DFT results

vdW-DF3-opt2 gives orthorhombic Nb-Mo-Pd compound Nb$_{6}$MoPd [Cmmm, orthorhombic] (remark: doubtful: it includes the strain energy of another functional's geometry) an E − E(I4/mmm ordering) of -29.50 meV per atom.
GGA-PBEsol gives CaBi2TiO6 [P-6m2] a V/N of 14.9 A^3/atom.
GGA-PBEsol gives monoclinic ordered Sn$_{0.5}$Ge$_{0.5}$Se$_{0.125}$S$_{0.125}$Te$_{0.75}$ [Pm, monoclinic] a V/N of 27.0 A^3/atom.
SevenNet-l3i5 (machine-learned potential) predicts that rhombohedral ordered Ta$_{0.5}$Nb$_{0.5}$Mo$_{6}$ [R$\bar{3}$, rhombohedral] (-0.75% (0001) biaxial strain) has a V/N of 16.1 A^3/atom.